DFT results

| crystal | space group | case | method | remark | result |
|---|---|---|---|---|---|
| tetragonal CuMgBaAs2 | I-4m2 | - | OFR2 | - | DOS near EF (about ±0.2 eV) 0.482 states/eV per atom |
| orthorhombic nickel monogermanide | Pnma | -1% biaxial strain parallel to (001) | WC | - | DOS near EF (about ±0.2 eV) 0.344 states/eV per atom; E_strain 2.240 meV per atom; half-trace of the in-plane stress tensor (compression negative) -2.379 GPa |
| trigonal Pt2TiSe6 | P-3m1 | pressurized to 8 GPa | rev-vdW-DF2 | - | DOS near EF (about ±0.2 eV) 0.288 states/eV per atom |
| TaMo2 | Cmme | - | DFT-HSE06 | - | DOS near EF (about ±0.2 eV) 0.463 states/eV per atom |
| trigonal SnHfSe2Te2 | P-3m1 | -3.6% [0001] uniaxial strain | DFT (LDA) | - | DOS near EF (about ±0.2 eV) 0.192 states/eV per atom |
| SrAu5Zn | I-4m2 | - | mBEEF | doubtful | DOS near EF (about ±0.2 eV) 0.369 states/eV per atom |
| Ni2In-type dimagnesium stannide | - | - | DFT-r2SCAN | - | DOS near EF (about ±0.2 eV) 0.381 states/eV per atom; Drude ħω_p (rms average over x, y and z) 7.827 eV; in-plane Drude plasma frequency 8.188 eV; Drude plasma frequency for light polarized along c 7.048 eV; ⟨ρλ⟩ (orientational average) 10.48 10⁻¹⁶ Ω m²; bulk resistivity × MFP, basal plane 9.892 10⁻¹⁶ Ω m² |
| tetragonal AgBaN2 | P4/mmm | with the lattice vectors of BaAgO2 | PBEsol+D3(BJ) | - | DOS near EF (about ±0.2 eV) 1.124 states/eV per atom; avg. Fermi velocity vF 3.329 10⁵ m/s |